Computed values

* As diffusion along the Σ5 (210)[001] symmetric tilt grain boundary in fcc Cu: RPBE (remark: the same calculation in r2SCAN missed its lab check) energy barrier for migration along [001] of the pair formed by As on a Cu site and a Cu vacancy 0.48 eV, E_m(As_i) along [001], interstitial or interstitialcy 0.54 eV, E_m(As_i) along [1-20], interstitial or interstitialcy 0.88 eV